Crystal; Space group; System; Functional; Remark; Result
ScHf3B2BiS; P3m1, no. 156; spin-orbit: if heavy; the bands' velocities (r²SCAN, with PBEsol's spin-orbit correction); -; unscreened plasma frequency ωp from the r²SCAN functional 3.03 eV
MnRh2O4; P2/m, no. 10; -; Boltzmann equation in the hybrid HSE06; -; "κC/(κP + κC) at 300 K (phonon BTE, HSE06) 2.89 %; mean frequency-normalised phonon linewidth at 300 K from HSE06 Boltzmann transport 2.05 %"
zinc arsenide; P-1, no. 2; temperature: 300; Boltzmann equation in PET-MAD, on a structure that the potential relaxed and DFT didn't; -; mean relative phonon linewidth at 300 K (BTE, machine-learning potential) 23.88 %
NaPrP2S6; P21/c; (100) surface; r²SCAN; 4f levels left out; VBM depth below vacuum 6.33 eV